First-principles data

When CsRbF4 in C2/m, monoclinic is calculated with HSE06 (remark: doubtful: it includes the strain energy of another functional's geometry), the energy relative to the Cmmm order is -51.85 meV/atom.